low-density amorphous InGaZnO4 (5.24 g/cm³), O atom (bonded to 1 In, 1 Ga and 1 Zn at 1.80 to 2.05 Å), quenched structure 4, no defects; LAK on r2SCAN geometries (remark: such values missed their lab check; a learned potential made the glass); ¹⁷O quadrupolar coupling constant C_Q -4.99 MHz
am-HfO2 with a surface OH concentration of 6.7 per nm², C atom (bonded to H and 2 C; one of 5 alike) of intact adsorbed PhSH, adsorbed at a surface density of 0.84 × 10¹⁴ per cm²; HSE06 ΔSCF on r2SCAN+rVV10 geometries (remark: not checked against measurements; one small patch, and a learned potential made the glass); core-level C 1s binding-energy shift (relative to C bonded to H and 2 C in gaseous PhSH, 1.39 and 1.40 Å from its heavy neighbours) -0.64 eV
Si(111)–SiO2 interface, O atom (bonded to 2 Si at 1.62 Å with an angle of 130°; 2.8 Å from the defect's centre; 2.4 Å into the amorphous SiO2 from the interface) at an O vacancy (charge 0; 3.8 Å into the amorphous SiO2 from the interface) in a stack; HSE06 ΔSCF (remark: atoms' shifts narrowly missed their lab check; one small model of the interface); O 1s binding energy shift relative to the average inside the defect-free amorphous SiO2 -0.23 eV
gas-phase reaction GaH2Me → GaH2 + Me; a collision-limit estimate on CCSD(T)//PBE0-D3(BJ) (remark: not checked against measurements); log10 of the upper-bound first-order rate constant (s⁻¹) in the high-pressure limit at 200 °C -17.3; log10 of the upper-bound first-order rate constant (s⁻¹) in the high-pressure limit at 300 °C -11.1; log10 of the upper-bound first-order rate constant (s⁻¹) in the high-pressure limit at 400 °C -6.8
extra Na atom in OSG (SiCOH) in which one quarter of the bridges are CH2, Fermi level in the centre of the gap; DD-PBE0 on r2SCAN geometries (remark: not checked against measurements; the glass is a bond-switching model); stable charge state q 1 e
α-cristobalite SiO2(101) with 4.9 single silanols per nm², band of the symmetric N-C stretch of CH3 bonded to N (mixed with the rock of CH3 bonded to N; 2 modes per cell) at the reacting site before the step O-Hf(C5H5)(NMe2)2* → O-HfH(C5H5)(NMe2)* + MeN=CH2 (earlier: HfCp(NMe2)3 binds at O-H and loses NMe2 as HNMe2), 1.6 nm² cell; r2SCAN+rVV10 (remark: such values missed their lab check in r2SCAN+rVV10); ω_harm (lowest mode of the band) 937 1/cm; upper end of the band's harmonic frequency range 963 1/cm; harmonic vibrational wavenumber for light polarised along the surface normal 938 1/cm; harmonic vibrational wavenumber for polarisation in the surface plane 948 1/cm
one hafnium atom incorporated on the titanium sublattice of C54-type TiSi2 at 1.0 Å below the silicon-terminated (111) face, indexed with a < b < c; rev-vdW-DF2 (remark: this method missed its lab check on pure metals; the clean surface is partly reconstructed); substitution energy of Hf for Ti relative to bulk Hf and bulk Ti 0.25 eV; segregation energy relative to the equivalent site 4.7 Å below the surface (negative if this site is favored) -0.09 eV
gas-phase reaction MoHCl3(thf)2 → MoCl2(thf)2 + HCl, thf: tetrahydrofuran; PBE0-D3(BJ); transition-state imaginary wavenumber (magnitude) 638 1/cm; dTS(Mo-H), breaking bond 2.051 Å; dTS(Mo-Cl), breaking bond 2.573 Å; interatomic distance between chlorine and hydrogen in the transition state, for the bond that forms 1.390 Å